Simulation summary

We ran optB88-vdW//rev-vdW-DF2 on the C$_{2}$H$_{5}$ + O → CH$_{3}$CH + OH reaction with all species adsorbed on Mo(110) (remark: the same calculation in rev-vdW-DF2 missed its lab check) and found that its activation barrier from the separately adsorbed reactants is 1.40 eV.
We ran rev-vdW-DF2 on the reaction MoF6* + Si* → MoF5* + SiF* on Si-terminated tetragonal MoSi2(112) precovered with 16.9 Si per nm² (surface cell area 1.24 nm²) (remark: this method missed its lab check on clean surfaces' barriers; the layer rearranges into a lower form than its reference; the surface itself rearranges; the layer has a lower arrangement that the search missed; the path may rise further; only an estimate, as no saddle converged) and found that its activation barrier from the separately adsorbed reactants is 1.35 eV.
We ran optB88-vdW//rev-vdW-DF2 on the reaction Ru(dmbd)(CO)3* + O* → Ru(CO)3* + CH3C(CH2)C(CH2)(CH3)O* on Ru(0001) precovered with 7.5 O per nm² (1.59 nm² cell, dmbd: 2,3-dimethylbutadiene) (remark: the same calculation in rev-vdW-DF2 missed its lab check on clean surfaces' barriers; an adsorbed state may be short-lived; the barrier may be too high, as the path starts above the reactants' lowest state; only an estimate, as no saddle converged) and found that its activation barrier from the separately adsorbed reactants is 2.64 eV.
When the elementary step TiCl₄* + AlCl₂* → AlCl₃* + TiCl₃* on the Al-terminated (110) surface of γ-TiAl is calculated with r2SCAN+rVV10//rev-vdW-DF2 (remark: the same calculation in rev-vdW-DF2 missed its lab check; the slab's lower magnetic state isn't used), the activation barrier from the separately adsorbed reactants is 0.39 eV.